Simulation summary

We ran HSE06@PBE on the (010) surface of InGaAl2P2Sb2 (Cm) (6.2 Å film) and found that its theoretical band gap E_g is 1.08 eV.
When Ga2AlNAs2 (Cm) is calculated with r²SCAN+SOC, the theoretical band gap E_g is 0.00 eV.
We ran r²SCAN+SOC on the (110) surface of MgPd2Cu intermetallic (Fm-3m) (4.3 Å thick film) and found that its theoretical band gap E_g is 0.00 eV.
When the (010) surface of Ca2AlGeAs (P21/m) (12.7 Å film) is calculated with HSE, the theoretical band gap E_g is 0.94 eV.
When strontium palladium antimonide (SrPdSb) (I41md) is calculated with DFT-LDA, the theoretical band gap E_g is 0.00 eV.
We ran GGA-PBEsol on the (110) surface of Y2ZnIn intermetallic (P4/mmm) (12.7 Å thick film) and found that its theoretical band gap E_g is 0.00 eV.
Measurements on bulk Fe2B (I4/mcm) find a band gap of 0 eV (a metal, no gap). We ran HSE on the (100) surface of iron boride (Fe2B) (I4/mcm) (7.5 Å thick film) and found that its theoretical band gap E_g is 0.00 eV.
We ran HISS on the (101) surface of Ti2Ge (I4/mcm) (11.7 Å film) and found that its theoretical band gap E_g is 0.00 eV.
We ran HSE on the ordered Ge0.75Si0.25(110) surface (I-42d) (11.9 Å thick hydrogen-passivated film) and found that its theoretical band gap E_g is 1.54 eV.
When ordered Hf1.5Zr0.5Rh (P4/mmm) is calculated with HSE, the theoretical band gap E_g is 0.00 eV.
When Sc6O3N2 (C2/m) is calculated with HSE, the theoretical band gap E_g is 0.00 eV.
We ran HSE on Pd3Ag2Sn intermetallic (P2/m) and found that its theoretical band gap E_g is 0.00 eV.
We ran HSE on the (100) surface of Ba2SnBi2 (Cmc21) (7.0 Å film) and found that its theoretical band gap E_g is 0.33 eV.
When the (0001) surface of Sc4Pd2Al intermetallic (R-3m) (22.0 Å thick film) is calculated with GGA-PBEsol, the theoretical band gap E_g is 0.00 eV.
We ran r²SCAN on the (010) surface of copper cadmium gallium sulfide (CuCd2GaS4) (Cm) (9.7 Å thick film) and found that its theoretical band gap E_g is 1.11 eV.
When TaMoFe4 intermetallic (P-3m1) is calculated with HISS, the theoretical band gap E_g is 0.00 eV.